Computed values

Al$_{2}$Te$_{2}$Se(110) (#9) by r²SCAN+rVV10 (remark: perhaps lowered by a distortion) → surface energy per unit area 0.49 J m-2
SnPb$_{4}$Te$_{5}$(112) (#139) by r²SCAN+rVV10 → surface energy per unit area 0.35 J m-2
Y$_{8}$C$_{3}$O$_{2}$(110) (#12) by r²SCAN+rVV10 → surface energy per unit area 1.32 J m-2
Zr$_{3}$Sc$_{2}$Ge$_{4}$(101) (#92) by DFT-r2SCAN → surface energy per unit area 1.52 J m-2
Bi$_{8}$Lu$_{7}$CaO$_{32}$(1$\bar{3}$1) (#1) by DFT-r2SCAN → surface energy per unit area 0.86 J m-2
Bi$_{2}$ZnTi$_{4}$(110) (#140) by r²SCAN+rVV10 → surface energy per unit area 1.08 J m-2
CuCdGaTe3 (Cm), (112) surface by DFT-r2SCAN → surface energy per unit area 0.32 J m-2
MnFeB3 (Cmcm), (170) surface by DFT-r2SCAN → surface energy per unit area 2.02 J m-2
Pt$_{4}$Ac$_{4}$La(201) (#12) by DFT-r2SCAN → surface energy per unit area 0.71 J m-2
CoAuSn2 (P-3m1), (01-12) surface, no spin by RPBE → surface energy per unit area 0.82 J m-2
AlFePa(010) (#12), ISPIN = 1 by DFT-r2SCAN → surface energy per unit area 1.64 J m-2
MgCaS$_{2}$(10$\bar{1}$4) (#166) by r²SCAN+rVV10 → surface energy per unit area 0.60 J m-2